First-principles data

When InSc2N3 (P-3m1, #164) (biaxially strained by -0.8% in the (0001) plane) is calculated with GGA-PBE, the volume is 11.8 Å³/atom.

We ran PET-OMat-S (machine-learned potential) on Au4PbSnP4 (Amm2, #38) and found that its volume is 21.4 Å³/atom.

When FePd (iron palladium) (P63/mmc, #194) is calculated with GGA-PBEsol, the volume is 13.2 Å³/atom.

We ran GGA-PBEsol on GaAlNSb (Pmm2, #25) and found that its volume is 18.2 Å³/atom.